compound	symmetry	system	theory	remark	result
PtIBrCl	C2, No. 5	-	hybrid DFT (HSE06)	-	computed bandgap 1.4 eV
PtPdNi2Si2	P4mm	neutral Ni-on-Pt antisite, 24-atom cell, from the pure elements	DFT (LDA)	doubtful: it includes the strain energy of another functional's geometry	defect formation enthalpy ΔHf 0.9 eV